formula & case & theory & remark & result \\
\hline
the gas-phase reaction MoCl5(OMe) → MoCl5 + OMe & - & ωB97M-V//PBE0-D3(BJ) & not checked against measurements; unsure, as CCSD(T) disagrees & bond dissociation enthalpy at 298 K 157.8 kJ/mol; Gibbs energy of reaction at 298 K and 1 bar 106 kJ/mol; Gibbs energy of reaction at 500 K and 1 bar 71 kJ/mol; Gibbs energy of reaction at 700 K and 1 bar 36 kJ/mol \\
gas-phase reaction Ru(CO)4(py) → Ru(CO)3(py) + CO & py: pyridine & CCSD(T)//PBE0-D3(BJ) & - & bond dissociation enthalpy at 298 K 102.2 kJ/mol \\
gas-phase reaction GaCl2(OiPr) → GaCl(OiPr) + Cl & - & ωB97M-V//PBE0-D3(BJ) & not checked against measurements & bond dissociation enthalpy at 298 K 409.5 kJ/mol; Gibbs energy of reaction at 298 K and 1 bar 371 kJ/mol; Gibbs energy of reaction at 500 K and 1 bar 344 kJ/mol; Gibbs energy of reaction at 700 K and 1 bar 317 kJ/mol \\
the gas-phase reaction Hf(NMe2)4(C2H4) → Hf(NMe2)4 + C2H4 & - & r2SCAN-D4//PBE0-D3(BJ) & not checked against measurements; a ligand is only loosely held & bond dissociation enthalpy at 298 K 10.9 kJ/mol \\